Calculated properties

The band of the Si-B stretch of BH3 bonded to Si (one mode per cell) at the reacting site after the step B2H6(g) → BH3* + BH3(g) (at two neighbouring top atoms (bare Si and bare Si)) on Si(111) surface with all other sites capped by H (1.2 nm² cell) was studied in rev-vdW-DF2 (remark: not checked against measurements; the product may have lower forms), where its infrared intensity per cell for polarization perpendicular to the surface equals 2.3 km/mol. The band of the O-H stretch of OH bonded to Si (one mode per cell) at the reacting site after the step O-SiMe3* + BCl3 → O-BCl2* + SiMe3Cl (earlier: SiMe3(NMe2) binds at O-H and loses NMe2 as HNMe2) on α-cristobalite SiO2(101) slab bearing 4.9 single silanols (≡Si-OH) per square nanometer of surface (1.6 nm² cell) was studied in GGA-PBEsol (remark: not checked against measurements; the product may have lower forms), where its infrared intensity per cell for polarization perpendicular to the surface equals 9.3 km/mol. The band of the antisymmetric C-H stretch of CH3 bonded to Si (2 modes per cell) at the reacting site after the step SiH3CH3(g) → SiH2CH3* + H* (at two bonded surface atoms (bare Ge and bare Ge)) on Ge(110) surface with all other sites capped by H (1.4 nm² cell) was studied in r²SCAN+rVV10 (remark: not checked against measurements; the product may have lower forms), where its infrared intensity per cell for polarization perpendicular to the surface equals 2.4 km/mol. The band of the O-H stretch of hydrogen-bonded OH bonded to two Zn (one mode per cell) at the reacting site after the step O-H* + AlMe3 → O-AlMe2* + CH4 on amorphous InGaZnO4 with 6.9 OH/nm² (1.2 nm² cell) was studied in rev-vdW-DF2 (remark: not checked against measurements; one small patch, and a learned potential made the glass; the product may have lower forms), where its infrared intensity per cell for polarization perpendicular to the surface equals 21 km/mol. Within r²SCAN+rVV10, the band of the rock of CH3 bonded to N (the 3rd highest in wavenumber of 3 such; 4 modes per cell) at the reacting site before the step N-Hf(NH2)(NMe2)2* + NH3 → N-Hf(NH2)2(NMe2)* + HNMe2 (earlier: Hf(NMe2)4 binds at N-H and loses NMe2 as HNMe2, then NH3 replaces the grafted group's NMe2 with NH2, releasing HNMe2) on β-Si3N4(0001) (NH2: 6.0 nm⁻², NH: 6.0 nm⁻²) (1.5 nm² cell) (remark: not checked against measurements) is found to have an infrared intensity per cell for polarization perpendicular to the surface of 1.7 km/mol. Within rev-vdW-DF2, the band of the rock of CH3 bonded to C (mixed with the twist of CH2 bonded to C and Rh; the 4th highest in wavenumber of 4 such; one mode per cell) at the reacting site after the step ZnEt2 → ZnEt* + Et* on clean (111) surface of rhodium (1.0 nm² cell) (remark: not checked against measurements; the product may have lower forms) is found to have an infrared intensity per cell for polarization perpendicular to the surface of 0.0 km/mol. Within r²SCAN+rVV10, the band of the umbrella of CH3 bonded to two Mo and Pt (mixed with the umbrella of CH3 bonded to Pt; 2 modes per cell) at the reacting site after the step Pt(MeCp)Me3 → Pt(MeCp)Me2* + Me* on bare Mo(110) (1.1 nm² cell) (remark: not checked against measurements; other bonds also changed, which the equation doesn't show; the product may have lower forms) is found to have an infrared intensity per cell for polarization perpendicular to the surface of 3.4 km/mol. Within r²SCAN+rVV10, the band of the Al-O stretch of OH bonded to Al (2 modes per cell) at the reacting site after the step O-H* + MoO2Cl2 → O-MoO2Cl* + HCl on AlN(10-10) with OH and H coadsorbed one per site on all first-layer Al and N atoms respectively (0.9 nm² cell) (remark: not checked against measurements; the product may have lower forms) is found to have an infrared intensity per cell for polarization perpendicular to the surface of 63 km/mol.